Calculated properties

crystal & symmetry & theory & difference between the lowest direct and fundamental band gaps (E_dir − Eg) in DD-r2SCANH [eV] \\
\hline
Si2Se & Imma & DD-r2SCANH with spin-orbit coupling & 0.00 \\
InCuGeSe₄ & I-4 & DD-r2SCANH with spin-orbit coupling & 0.00 \\
Ga2Si2O7 & P21/c & DD-r2SCANH with spin-orbit coupling & 0.04 \\
Ag4As2O5 & Pnna & DD-r2SCANH with spin-orbit coupling & 0.22 \\
Ga₄PbO₇ & Pmn2₁ & DD-r2SCANH with spin-orbit coupling & 0.52 \\
MgBeTe2 & I-42d & DD-r2SCANH with spin-orbit coupling & 0.00 \\
AlMg₂AgSe₄ & Pmn2₁ & DD-r2SCANH with spin-orbit coupling & 0.00 \\
AlLi₅Cl₈ & Cmmm & DD-r2SCANH & 0.08 \\